DFT results

[DFT (r2SCAN)] F-doped amorphous In-Zn-O (one F_O, In:Zn = 1:3), at an O site originally bonded to Zn at 1.98 Å, Zn at 2.03 Å, Zn at 2.04 Å, In at 2.06 Å (remark: a learned potential made the glass; not checked against measurements; one site in one model): reaction energy ΔE for V_O (charge 0) + ½F2 → filled site (charge +1) with EF at the conduction band minimum (negative if favourable) = -4.94 eV, reaction energy ΔE for V_O (charge +2) + ½F2 → filled site (charge +1) with EF at the conduction band minimum (negative if favourable) = -3.90 eV
[DD-PBE0] F occupying the oxygen site in a-InGaZnO4 cooled from the melt at 270 K/ps, at an O site originally bonded to Zn at 1.87 Å, Zn at 1.98 Å, In at 2.08 Å, In at 2.22 Å (remark: a learned potential made the glass; not checked against measurements; one site in one model): reaction energy ΔE for V_O (charge 0) + ½F2 → filled site (charge +1) with EF at the conduction band minimum (negative if favourable) = -3.88 eV, reaction energy ΔE for V_O (charge +2) + ½F2 → filled site (charge +1) with EF at the conduction band minimum (negative if favourable) = -5.43 eV
[HISS] F on O's site in amorphous In-Ga-Zn oxide (In:Ga:Zn = 1:1:4), at an O site originally bonded to Ga at 1.84 Å, Ga at 1.88 Å, Zn at 2.02 Å, Zn at 2.25 Å (remark: a learned potential made the glass; not checked against measurements; one site in one model; includes a lasting rearrangement of the glass): reaction energy ΔE for V_O (charge 0) + ½F2 → filled site (charge +1) with EF at the conduction band minimum (negative if favourable) = -4.57 eV, reaction energy ΔE for V_O (charge +2) + ½F2 → filled site (charge +1) with EF at the conduction band minimum (negative if favourable) = -5.25 eV
[HISS] N-doped amorphous In-Ga-O (one N_O, In:Ga = 1:5), at an O site originally bonded to Ga at 1.89 Å, Ga at 1.93 Å, Ga at 2.06 Å, Ga at 2.28 Å (remark: a learned potential made the glass; not checked against measurements, and a related check on crystals missed; one site in one model): reaction energy ΔE for V_O (charge 0) + ½N2 → filled site (charge -1) with EF at the conduction band minimum (negative if favourable) = -0.64 eV, reaction energy ΔE for V_O (charge +2) + ½N2 → filled site (charge -1) with EF at the conduction band minimum (negative if favourable) = -0.85 eV
[HISS] F-doped amorphous In-Zn-O (one F_O, In:Zn = 2:1), at an O site originally bonded to In at 2.09 Å, In at 2.09 Å, In at 2.12 Å (remark: a learned potential made the glass; not checked against measurements; one site in one model): reaction energy ΔE for V_O (charge 0) + ½F2 → filled site (charge +1) with EF at the conduction band minimum (negative if favourable) = -4.54 eV, reaction energy ΔE for V_O (charge +2) + ½F2 → filled site (charge +1) with EF at the conduction band minimum (negative if favourable) = -3.90 eV
[DFT (r2SCAN)] N_O in amorphous In-Ga-Zn-O (In:Ga:Zn = 4:2:3), mean over sites (remark: a learned potential made the glass; not checked against measurements, and a related check on crystals missed): reaction energy ΔE for V_O (charge 0) + ½N2 → filled site (charge -1) with EF at the conduction band minimum (negative if favourable) = 0.47 eV
[DD-PBE0] Cl_O in amorphous In-Ga-Zn-O (In:Ga:Zn = 2:1:2), at an O site originally bonded to Zn at 1.88 Å, Ga at 2.07 Å, In at 2.16 Å, In at 2.34 Å (remark: a learned potential made the glass; not checked against measurements; one site in one model): reaction energy ΔE for V_O (charge 0) + ½Cl2 → filled site (charge +1) with EF at the conduction band minimum (negative if favourable) = -1.39 eV, reaction energy ΔE for V_O (charge +2) + ½Cl2 → filled site (charge +1) with EF at the conduction band minimum (negative if favourable) = -1.40 eV
[DD-PBE0] F_O in amorphous In-Ga-Zn-O (In:Ga:Zn = 2:1:3), at an O site originally bonded to Zn at 1.85 Å, Zn at 2.10 Å, In at 2.15 Å (remark: a learned potential made the glass; not checked against measurements; one site in one model): reaction energy ΔE for V_O (charge 0) + ½F2 → filled site (charge +1) with EF at the conduction band minimum (negative if favourable) = -4.15 eV, reaction energy ΔE for V_O (charge +2) + ½F2 → filled site (charge +1) with EF at the conduction band minimum (negative if favourable) = -4.67 eV
[hybrid DFT (HSE06)] F_O in amorphous In-Ga-Zn-O (In:Ga:Zn = 5:1:3), at an O site originally bonded to Zn at 2.10 Å, In at 2.10 Å, In at 2.12 Å, In at 2.33 Å (remark: a learned potential made the glass; not checked against measurements; one site in one model): reaction energy ΔE for V_O (charge 0) + ½F2 → filled site (charge +1) with EF at the conduction band minimum (negative if favourable) = -4.33 eV, reaction energy ΔE for V_O (charge +2) + ½F2 → filled site (charge +1) with EF at the conduction band minimum (negative if favourable) = -3.89 eV
[HSE06 (relaxed in HSE06)] F_O in amorphous In-Ga-Zn-O (In:Ga:Zn = 1:3:2), at an O site originally bonded to Ga at 1.84 Å, Ga at 1.85 Å, Zn at 1.99 Å (remark: a learned potential made the glass; not checked against measurements; one site in one model): reaction energy ΔE for V_O (charge 0) + ½F2 → filled site (charge +1) with EF at the conduction band minimum (negative if favourable) = -3.60 eV, reaction energy ΔE for V_O (charge +2) + ½F2 → filled site (charge +1) with EF at the conduction band minimum (negative if favourable) = -4.65 eV
[HSE06 (relaxed in HSE06)] Cl on O's site in amorphous In-Ga-Zn oxide (In:Ga:Zn = 5:1:6), at an O site originally bonded to Zn at 1.90 Å, Zn at 1.93 Å, In at 2.09 Å (remark: a learned potential made the glass; not checked against measurements; one site in one model; includes a lasting rearrangement of the glass): reaction energy ΔE for V_O (charge 0) + ½Cl2 → filled site (charge +1) with EF at the conduction band minimum (negative if favourable) = -2.09 eV, reaction energy ΔE for V_O (charge +2) + ½Cl2 → filled site (charge +1) with EF at the conduction band minimum (negative if favourable) = -1.87 eV
[DFT (r2SCAN)] amorphous In2O3 with one O atom replaced by N, at an O site originally bonded to In at 2.15 Å, In at 2.17 Å, In at 2.20 Å, In at 2.33 Å (remark: a learned potential made the glass; not checked against measurements, and a related check on crystals missed; one site in one model): reaction energy ΔE for V_O (charge 0) + ½N2 → filled site (charge -1) with EF at the conduction band minimum (negative if favourable) = 0.67 eV, reaction energy ΔE for V_O (charge +2) + ½N2 → filled site (charge -1) with EF at the conduction band minimum (negative if favourable) = 1.39 eV
[HISS] N-doped amorphous Ga-Zn-O (one N_O, Ga:Zn = 2:1), at an O site originally bonded to Ga at 1.81 Å, Ga at 1.88 Å, Zn at 1.99 Å (remark: a learned potential made the glass; not checked against measurements, and a related check on crystals missed; one site in one model): reaction energy ΔE for V_O (charge 0) + ½N2 → filled site (charge -1) with EF at the conduction band minimum (negative if favourable) = -0.66 eV, reaction energy ΔE for V_O (charge +2) + ½N2 → filled site (charge -1) with EF at the conduction band minimum (negative if favourable) = -1.47 eV
[DD-PBE0] N-doped amorphous In-Zn-O (one N_O, In:Zn = 1:2), at an O site originally bonded to Zn at 1.88 Å, Zn at 1.92 Å, Zn at 1.94 Å, Zn at 2.12 Å (remark: a learned potential made the glass; not checked against measurements, and a related check on crystals missed; one site in one model): reaction energy ΔE for V_O (charge 0) + ½N2 → filled site (charge -1) with EF at the conduction band minimum (negative if favourable) = 0.78 eV, reaction energy ΔE for V_O (charge +2) + ½N2 → filled site (charge -1) with EF at the conduction band minimum (negative if favourable) = 0.96 eV
[HSE06 (relaxed in HSE06)] F_O in amorphous In-Ga-Zn-O (In:Ga:Zn = 10:1:1), at an O site originally bonded to In at 2.01 Å, In at 2.12 Å, In at 2.14 Å (remark: a learned potential made the glass; not checked against measurements; one site in one model): reaction energy ΔE for V_O (charge 0) + ½F2 → filled site (charge +1) with EF at the conduction band minimum (negative if favourable) = -3.98 eV, reaction energy ΔE for V_O (charge +2) + ½F2 → filled site (charge +1) with EF at the conduction band minimum (negative if favourable) = -4.34 eV
[HISS] N-doped amorphous In-Ga-O (one N_O, In:Ga = 3:1), mean over sites (remark: a learned potential made the glass; not checked against measurements, and a related check on crystals missed; the sites that gave a value needn't be typical): reaction energy ΔE for V_O (charge 0) + ½N2 → filled site (charge -1) with EF at the conduction band minimum (negative if favourable) = -0.22 eV
[HISS] F on O's site in amorphous Ga-Zn oxide (Ga:Zn = 1:2), at an O site originally bonded to Ga at 1.92 Å, Zn at 1.96 Å, Zn at 1.99 Å, Zn at 2.09 Å (remark: a learned potential made the glass; not checked against measurements; one site in one model; includes a lasting rearrangement of the glass): reaction energy ΔE for V_O (charge 0) + ½F2 → filled site (charge +1) with EF at the conduction band minimum (negative if favourable) = -3.76 eV, reaction energy ΔE for V_O (charge +2) + ½F2 → filled site (charge +1) with EF at the conduction band minimum (negative if favourable) = -5.20 eV
[DFT (r2SCAN)] Cl_O in amorphous In-Ga-Zn-O (In:Ga:Zn = 3:2:1), at an O site originally bonded to Ga at 1.84 Å, In at 2.08 Å, In at 2.11 Å (remark: a learned potential made the glass; not checked against measurements; one site in one model): reaction energy ΔE for V_O (charge 0) + ½Cl2 → filled site (charge +1) with EF at the conduction band minimum (negative if favourable) = -1.99 eV, reaction energy ΔE for V_O (charge +2) + ½Cl2 → filled site (charge +1) with EF at the conduction band minimum (negative if favourable) = -1.06 eV
[HSE06 (relaxed in HSE06)] Cl-doped amorphous In-Zn-O (one Cl_O, In:Zn = 5:1), mean over sites (remark: a learned potential made the glass; not checked against measurements; the sites that gave a value needn't be typical): reaction energy ΔE for V_O (charge +2) + ½Cl2 → filled site (charge +1) with EF at the conduction band minimum (negative if favourable) = -1.41 eV, reaction energy ΔE for V_O (charge 0) + ½Cl2 → filled site (charge +1) with EF at the conduction band minimum (negative if favourable) = -2.65 eV
[DFT (r2SCAN)] N_O in amorphous In-Ga-Zn-O (In:Ga:Zn = 2:3:1), at an O site originally bonded to Ga at 1.87 Å, In at 2.12 Å, In at 2.14 Å (remark: a learned potential made the glass; not checked against measurements, and a related check on crystals missed; one site in one model): reaction energy ΔE for V_O (charge 0) + ½N2 → filled site (charge -1) with EF at the conduction band minimum (negative if favourable) = 0.95 eV, reaction energy ΔE for V_O (charge +2) + ½N2 → filled site (charge -1) with EF at the conduction band minimum (negative if favourable) = 1.04 eV
[HSE06 (relaxed in HSE06)] N-doped amorphous In-Ga-O (one N_O, In:Ga = 1:2), at an O site originally bonded to Ga at 1.89 Å, Ga at 2.10 Å, In at 2.21 Å, In at 2.24 Å (remark: a learned potential made the glass; not checked against measurements, and a related check on crystals missed; one site in one model): reaction energy ΔE for V_O (charge 0) + ½N2 → filled site (charge -1) with EF at the conduction band minimum (negative if favourable) = -0.23 eV, reaction energy ΔE for V_O (charge +2) + ½N2 → filled site (charge -1) with EF at the conduction band minimum (negative if favourable) = 0.06 eV
[HISS] F_O in amorphous In-Ga-Zn-O (In:Ga:Zn = 3:1:2), at an O site originally bonded to In at 2.07 Å, In at 2.13 Å, In at 2.15 Å (remark: a learned potential made the glass; not checked against measurements; one site in one model): reaction energy ΔE for V_O (charge 0) + ½F2 → filled site (charge +1) with EF at the conduction band minimum (negative if favourable) = -5.40 eV, reaction energy ΔE for V_O (charge +2) + ½F2 → filled site (charge +1) with EF at the conduction band minimum (negative if favourable) = -4.78 eV
[DD-PBE0] Cl_O in amorphous In-Ga-Zn-O (In:Ga:Zn = 1:3:6), at an O site originally bonded to Zn at 1.93 Å, Zn at 1.98 Å, Zn at 2.00 Å, Zn at 2.11 Å (remark: a learned potential made the glass; not checked against measurements; one site in one model): reaction energy ΔE for V_O (charge 0) + ½Cl2 → filled site (charge +1) with EF at the conduction band minimum (negative if favourable) = -2.00 eV, reaction energy ΔE for V_O (charge +2) + ½Cl2 → filled site (charge +1) with EF at the conduction band minimum (negative if favourable) = -4.03 eV
[hybrid DFT (HSE06)] Cl on O's site in amorphous In-Ga-Zn oxide (In:Ga:Zn = 1:2:1), at an O site originally bonded to Zn at 1.93 Å, Zn at 1.94 Å, Zn at 2.01 Å, Ga at 2.02 Å (remark: a learned potential made the glass; not checked against measurements; one site in one model): reaction energy ΔE for V_O (charge 0) + ½Cl2 → filled site (charge +1) with EF at the conduction band minimum (negative if favourable) = -2.62 eV, reaction energy ΔE for V_O (charge +2) + ½Cl2 → filled site (charge +1) with EF at the conduction band minimum (negative if favourable) = -2.36 eV
[HSE06 (relaxed in HSE06)] F on O's site in amorphous In-Ga-Zn oxide (In:Ga:Zn = 3:1:1), mean over sites (remark: a learned potential made the glass; not checked against measurements; the sites that gave a value needn't be typical): reaction energy ΔE for V_O (charge 0) + ½F2 → filled site (charge +1) with EF at the conduction band minimum (negative if favourable) = -4.62 eV, reaction energy ΔE for V_O (charge +2) + ½F2 → filled site (charge +1) with EF at the conduction band minimum (negative if favourable) = -4.17 eV
[DD-PBE0] N_O in amorphous In-Ga-Zn-O (In:Ga:Zn = 1:1:2), at an O site originally bonded to Zn at 1.97 Å, In at 2.12 Å, In at 2.17 Å, In at 2.30 Å (remark: a learned potential made the glass; not checked against measurements, and a related check on crystals missed; one site in one model): reaction energy ΔE for V_O (charge 0) + ½N2 → filled site (charge -1) with EF at the conduction band minimum (negative if favourable) = -0.22 eV, reaction energy ΔE for V_O (charge +2) + ½N2 → filled site (charge -1) with EF at the conduction band minimum (negative if favourable) = -0.87 eV
[DD-PBE0] Cl on O's site in amorphous Ga-Zn oxide (Ga:Zn = 1:5), mean over sites (remark: a learned potential made the glass; not checked against measurements): reaction energy ΔE for V_O (charge 0) + ½Cl2 → filled site (charge +1) with EF at the conduction band minimum (negative if favourable) = -1.12 eV, reaction energy ΔE for V_O (charge +2) + ½Cl2 → filled site (charge +1) with EF at the conduction band minimum (negative if favourable) = -2.98 eV
[DD-PBE0] N-doped amorphous Ga-Zn-O (one N_O, Ga:Zn = 1:1), at an O site originally bonded to Ga at 1.84 Å, Ga at 1.86 Å, Zn at 1.94 Å (remark: a learned potential made the glass; not checked against measurements, and a related check on crystals missed; one site in one model): reaction energy ΔE for V_O (charge 0) + ½N2 → filled site (charge -1) with EF at the conduction band minimum (negative if favourable) = -0.29 eV, reaction energy ΔE for V_O (charge +2) + ½N2 → filled site (charge -1) with EF at the conduction band minimum (negative if favourable) = -2.46 eV
[DFT (r2SCAN)] F on O's site in amorphous In-Ga-Zn oxide (In:Ga:Zn = 2:1:1), at an O site originally bonded to Zn at 1.98 Å, In at 2.07 Å, In at 2.15 Å, In at 2.28 Å (remark: a learned potential made the glass; not checked against measurements; one site in one model): reaction energy ΔE for V_O (charge 0) + ½F2 → filled site (charge +1) with EF at the conduction band minimum (negative if favourable) = -4.39 eV, reaction energy ΔE for V_O (charge +2) + ½F2 → filled site (charge +1) with EF at the conduction band minimum (negative if favourable) = -4.36 eV
[HISS] N on O's site in amorphous Ga2O3, at an O site originally bonded to Ga at 1.82 Å, Ga at 1.84 Å, Ga at 1.89 Å (remark: a learned potential made the glass; not checked against measurements, and a related check on crystals missed; one site in one model): reaction energy ΔE for V_O (charge 0) + ½N2 → filled site (charge -1) with EF at the conduction band minimum (negative if favourable) = -1.61 eV, reaction energy ΔE for V_O (charge +2) + ½N2 → filled site (charge -1) with EF at the conduction band minimum (negative if favourable) = -3.51 eV
[DD-PBE0] F_O in amorphous In-Ga-Zn-O (In:Ga:Zn = 4:1:1), at an O site originally bonded to Zn at 2.02 Å, In at 2.16 Å, In at 2.16 Å, In at 2.39 Å (remark: a learned potential made the glass; not checked against measurements; one site in one model): reaction energy ΔE for V_O (charge 0) + ½F2 → filled site (charge +1) with EF at the conduction band minimum (negative if favourable) = -4.52 eV, reaction energy ΔE for V_O (charge +2) + ½F2 → filled site (charge +1) with EF at the conduction band minimum (negative if favourable) = -4.67 eV
[hybrid DFT (HSE06)] N on O's site in amorphous In-Ga oxide (In:Ga = 1:1), at an O site originally bonded to Ga at 1.89 Å, Ga at 1.92 Å, In at 2.16 Å, Ga at 2.20 Å (remark: a learned potential made the glass; not checked against measurements, and a related check on crystals missed; one site in one model): reaction energy ΔE for V_O (charge 0) + ½N2 → filled site (charge -1) with EF at the conduction band minimum (negative if favourable) = 0.56 eV, reaction energy ΔE for V_O (charge +2) + ½N2 → filled site (charge -1) with EF at the conduction band minimum (negative if favourable) = 0.77 eV